First-principles data

r²SCAN gives the (010) surface plane of Hf3Ni7 (space group P-1, triclinic) (no spin) a surface formation energy of 2.4 J/m2.

r²SCAN predicts that the (112) surface plane of Zr2Ni2Si3 (space group Cmcm, orthorhombic) (no spin) has a surface formation energy of 1.6 J/m2.

r²SCAN predicts that the (101) surface of Pt31MoS32 (space group Imm2) has a surface formation energy of 1.1 J/m2.

r²SCAN gives the (102) surface of Gd5Pd2Sb (space group I4/mcm) a surface formation energy of 0.9 J/m2.

r²SCAN predicts that the (0001) surface of CaAg2S2 (space group P-3m1) has a surface formation energy of 0.5 J/m2.

r²SCAN gives the (101) surface plane of Mg2Cd3Se5 (space group I-4m2, tetragonal) a surface formation energy of 0.5 J/m2.

r²SCAN gives the (321) surface plane of Zr4CuAl (space group I422, tetragonal) a surface formation energy of 1.9 J/m2.

r²SCAN predicts that the (331) surface plane of elemental rhodium (Rh) has a surface formation energy of 2.6 J/m2.

r²SCAN predicts that the (221) surface plane of Cu3AlS4 (space group P-43m, cubic) has a surface formation energy of 0.7 J/m2.

r²SCAN gives the (102) surface of Ag16In7SbB8S32 (space group I-4) a surface formation energy of 0.3 J/m2.

r²SCAN gives the (100) surface of SnGe2O6 (space group C2/c) a surface formation energy of 0.9 J/m2.

LDA gives the (110) surface of MgIn2S4 (space group Imma) a surface formation energy of 0.7 J/m2.

r²SCAN gives the (12-1) surface plane of Sr8LuHf7N16 (space group C2/m, monoclinic) a surface formation energy of 0.8 J/m2.

r²SCAN predicts that the (110) surface of Ba3Pb2MgO8 (space group Pm) has a surface formation energy of 0.6 J/m2.

r2SCAN+rVV10 predicts that the (100) surface plane of Bi2In4Se9 (space group P2_1/m, monoclinic) has a surface formation energy of 0.4 J/m2.

r2SCAN+rVV10 gives the (130) surface of Sc2ZrO (space group Cmmm) a surface formation energy of 1.7 J/m2.

r²SCAN gives the (11-23) surface of Pr2Rh3Ge (space group R-3m) a surface formation energy of 1.3 J/m2.

r²SCAN predicts that the (21-30) surface plane of ThCoGa (space group P-62m, hexagonal) (no spin) has a surface formation energy of 1.5 J/m2.

r²SCAN predicts that the (201) surface plane of Ti6HgBi (space group Pm-3, cubic) has a surface formation energy of 1.6 J/m2.

r²SCAN predicts that the (221) surface of W2Al (space group P42/mnm) has a surface formation energy of 3.0 J/m2.

r²SCAN predicts that the (0001) surface plane of Sc17B36Te (space group R-3m, rhombohedral) has a surface formation energy of 2.7 J/m2.

r²SCAN gives the (001) surface plane of Mg8Hg3OsS12 (space group P1, triclinic) (another cut) a surface formation energy of 0.5 J/m2.

r²SCAN gives the (112) surface plane of Tb2NiRh2 (space group Cmce, orthorhombic) (no spin) a surface formation energy of 1.5 J/m2.

PBEsol predicts that the (105) surface plane of SrIr2Ge2 (space group I4/mmm, tetragonal) has a surface formation energy of 1.3 J/m2.

r²SCAN gives the (100) surface plane of rocksalt cadmium monosulfide (space group Fm-3m, cubic) a surface formation energy of 0.4 J/m2.

r²SCAN gives the (021) surface plane of ZnTiTa2O8 (space group P2, monoclinic) a surface formation energy of 1.3 J/m2.

r²SCAN predicts that the (021) surface plane of β-mercury(II) chromate (no spin) has a surface formation energy of 0.3 J/m2.

r2SCAN+rVV10 gives the (103) surface plane of paraelectric antimony sulphoiodide a surface formation energy of 0.3 J/m2.

RPBE predicts that the (0001) surface plane of PrNi4B (space group P6/mmm, hexagonal) (no spin) has a surface formation energy of 1.4 J/m2.

r²SCAN predicts that the (221) surface plane of Th2Cu2Sn (space group P4/mbm, tetragonal) has a surface formation energy of 1.3 J/m2.

r²SCAN predicts that the (310) surface plane of cubic trihafnium tetranitride has a surface formation energy of 2.3 J/m2.

r²SCAN gives the (110) surface plane of Li2ZnF4 (space group P4_122, tetragonal) a surface formation energy of 0.6 J/m2.